Simulation summary

At the r2SCAN level, the (110) facet of antiperovskite Ca3PbO in Pm-3m shows an ionization energy of 1.9 eV. According to the tool for HSE06 with many-body dispersion, tantalum(IV) selenide in P-6m2 (scheme: MBD-FI, parts: layers) has an E_exf (HSE06, no dispersion) of -2.9 meV/Å². According to r2SCAN, the (110) surface of Ga7Al24AsN32 in Cm has a surface energy per unit area of 1.9 J/m2. At the r2SCAN level, the (110) surface of Mn15Ni16Ru in Fm-3m shows a surface energy per unit area of 2.0 J/m2.